Compound & System & Functional & Remark & Solution energy at the most stable site (relative to the free gas, negative if bound, median of 5 cells) [eV] \\
\hline
As2Se3 with an amorphous structure & one NH3 molecule & r2SCAN on r2SCAN+rVV10 geometries & not checked against measurements; a learned potential made the glass; in some cells counted from a lower form of the glass & -0.36 \\
Ta3N5 with an amorphous structure & one Ar atom & PBE0-D3(BJ) on r2SCAN+rVV10 geometries & not checked against measurements; a learned potential made the glass; in some cells counted from a lower form of the glass & 1.30 \\